| formula | system | functional | remark | ε(0/-1) − E_VBM (monoclinic HfO2) [eV] |
|---|---|---|---|---|
| oxygen vacancy with an added chlorine atom near the interface of monoclinic HfO2(001) deposited on amorphous SiO2 | at a depth of 0.7 Å in monoclinic HfO2 from interface 1 | HISS | one site in one model; the same calculation in HSE06 missed its lab check | 6.19 |